crystal & symmetry & system & functional & remark & result & measured \\
\hline
RuSi & F-43m, cubic & - & GGA-PBE & - & atomic volume 18.8 Å^3/atom & - \\
Cd2SeTe & R3m, rhombohedral & +1% biaxial strain in the (0001) plane & Stillinger-Weber (force field) & without LO-TO splitting & ω_max(Γ) 238 cm-1 & - \\
GaCu2ScO4 & P-3m1, trigonal & +0.8% uniaxial strain along [0001] & GGA-PBEsol & - & atomic volume 11.8 Å^3/atom & - \\
Fe2BaPAs & I4mm, tetragonal & +3.6% uniaxial strain along [110], other dimensions held & r²SCAN & - & average distance from each atom to its closest neighbor 2.459 Å; minimum distance from Ba to its nearest neighbors 3.383 Å; longest Ba bond length in the first coordination shell 4.266 Å & - \\
MoReO6 & P4mm, tetragonal & - & GGA-PBEsol & - & atomic volume 13.5 Å^3/atom & - \\
Mo3VS7Se & Cm & +2.25% shear strain between [001] and [010] & PBE+D3(BJ) & - & average distance from each atom to its closest neighbor 2.377 Å; minimum distance from Mo to its nearest neighbors 2.381 Å; longest Mo bond length in the first coordination shell 2.515 Å & - \\
Cs3Cl2Br & Immm, orthorhombic & -1.2% uniaxial strain along [100] & GGA-PBEsol & - & lowest optical phonon frequency at Γ (imaginary shown as negative) 40.33 cm-1; average ε_∞ 2.560; polarization-averaged long-wavelength refractive index 1.600 & - \\
ZnCd2MgO4 & Pm, monoclinic & +0.8% biaxial strain in the (100) plane & GGA-PBEsol & - & a 5.194 Å; length of lattice vector b 3.435 Å; lattice constant c 6.178 Å; density ρ 5.702 g/cc; average distance from each atom to its closest neighbor 2.027 Å; minimum distance from Cd to its nearest neighbors 2.187 Å & - \\
MgHg4SeTe4 & R3m, rhombohedral & - & PET-OMAD-S (machine-learned potential) & - & bulk modulus K 42 GPa & - \\
Zr4S7Se & R3m, rhombohedral & - & BLYP & - & ΔH_f -1.75 eV atom⁻¹ & - \\
PbCaTi2O6 & P4/mmm & at 8 GPa & GGA-PBEsol & - & atomic volume 11.2 Å^3/atom & - \\
Hg3S2Se & P3m1 & - & Stillinger-Weber (force field) & - & lowest optical phonon frequency at Γ (imaginary shown as negative) 42.10 cm-1 & - \\
Ga3InSe3S & P3m1, trigonal & -2.4% biaxial strain in the (0001) plane & PBE+D3(BJ) & - & atomic volume 24.1 Å^3/atom & - \\
Zn2SiO4 phase II & - & +2.4% uniaxial strain along [001] & MACE-MPA-0 (machine-learned potential) & - & strain energy 1.746 meV/atom; axial stress under uniaxial loading (tensile positive) 1.972 GPa & - \\
CrNb2HfC4 & R3m, rhombohedral & - & r²SCAN & - & density of states within about 0.2 eV of the Fermi energy 0.260 states/eV per atom; DOS spin polarization near E_F 13.22 %; maximum atom-resolved spin moment 2.485 μ_B & - \\
In3B2N5 & R3m, rhombohedral & - & GGA-PBE & - & ΔH_f 0.29 eV atom⁻¹ & - \\
NbVK2O6 & P4/mmm, tetragonal & - & GGA-PBEsol & - & density ρ 4.468 g/cc; average distance from each atom to its closest neighbor 2.075 Å; a 3.906 Å; lattice constant c 7.747 Å; average distance from the V site to its 6 nearest neighbors 1.924 Å & - \\
Sn8AuPd & C222, orthorhombic & +0.8% uniaxial strain along [010] & vdW-DF-C09 & doubtful & density of states within about 0.2 eV of the Fermi energy 0.421 states/eV per atom & - \\
Ti2ZnNiO6 & R3, rhombohedral & -1% uniaxial strain along [1-100] & GGA-PBEsol & - & atomic volume 10.0 Å^3/atom & - \\
GeSiO4 & I-4m2, tetragonal & - & PBE0@PBE & - & calculated band-gap energy 6.11 eV & - \\
cadmoselite (CdSe) & - & +1.5% biaxial strain in the (0001) plane & Stillinger-Weber (force field) & without LO-TO splitting & ω_max(Γ) 255 cm-1 & - \\
rock-salt BaSe & - & +1.5% biaxial strain in the (001) plane & r2SCAN+D3(BJ) & - & calculated direct gap E_g,dir 2.543 eV & unstrained BaSe (NaCl type, Fm-3m): smallest direct gap = 3.66 eV (single crystal, 2 K, direct gap at X point) \\
InCu2Ag & F-43m, cubic & - & GGA-PBEsol & - & atomic volume 15.1 Å^3/atom & - \\
Sn2SSe3 & P3m1 & +2% biaxial strain in the (0001) plane & GW (G0W0 from PBE) & - & calculated direct gap E_g,dir 0.925 eV & - \\
SbCoS3 & P4mm & at 5 GPa & GGA-PBEsol & - & density of states within about 0.2 eV of the Fermi energy 0.712 states/eV per atom & - \\
wurtzite MgO & P63mc, hexagonal & +3% biaxial strain in the (11-20) plane, other dimensions held & r²SCAN & - & calculated band-gap energy 3.94 eV & unstrained MgO (phase not stated): band gap = 7.8 eV (bulk value, approximate) \\
Mn3ZrCa4O12 & Amm2, orthorhombic & - & r²SCAN & - & net magnetization 0.15 μB/atom & - \\
GaAlPSb & Pm, monoclinic & - & GGA-PBEsol & - & average distance from the Sb site to its 4 nearest neighbors 2.626 Å & - \\
L10 NiPd & P4/mmm, tetragonal & - & DFT-LDA & - & density of states within about 0.2 eV of the Fermi energy 1.684 states/eV per atom; mean carrier speed at the Fermi energy 2.837 10⁵ m/s; DOS spin polarization near E_F -72.43 %; maximum atom-resolved spin moment 0.765 μ_B & - \\
InAs & P63/mmc, hexagonal & - & optB88-vdW & - & density of states within about 0.2 eV of the Fermi energy 0.454 states/eV per atom; mean carrier speed at the Fermi energy 7.346 10⁵ m/s; energy relative to wurtzite 198.6 meV/atom & - \\
SnSi3O8 & P3, trigonal & +3% biaxial strain in the (0001) plane & PET-OMAD-S (machine-learned potential) & - & strain energy 5.465 meV/atom; average in-plane stress (tensile positive) 2.303 GPa & - \\
Ni3Mo2P & P63/mmc, hexagonal & - & GGA-PBEsol & - & a 4.697 Å; lattice constant c 7.317 Å; density ρ 9.477 g/cc; average distance from each atom to its closest neighbor 2.410 Å; minimum distance from P to its nearest neighbors 2.284 Å; longest P bond length in the first coordination shell 2.284 Å & a = 4.688, c = 7.601 Å (MgZn2 type, X-ray diffraction), density = 9.15 g/cm³ (MgZn2 type, X-ray density, X-ray diffraction) \\